Calculated properties

Calculations on the reaction MoO2Br* + H2 → MoHO2* + HBr on amorphous HfO2 with an OH density of 6.7 per nm², holding the product of O-H* + MoO2Br2 → O-MoO2Br* + HBr (cell footprint 1.19 nm², gas pressure set to 10 Pa) with transition-state theory on rev-vdW-DF2//r2SCAN+rVV10 (remark: not checked against measurements; one patch of a glass that a learned potential made) yield an Arrhenius activation energy of the surface reaction starting from the adsorbed state at 250 °C of 1.08 eV, a log10 k_fwd (k_fwd in s⁻¹, adsorbed reactant) at 250 °C of -0.2, a log10 of the backward rate constant (s⁻¹) at 250 °C of 11.5, an Arrhenius activation energy of the gaseous product's desorption step, 250 °C of 0.36 eV, a log10 of the first-order rate constant for desorption of the gaseous product in s⁻¹ at 250 °C of 11.8 and a log10 γ (γ = reaction probability per collision) at 250 °C of -13.3.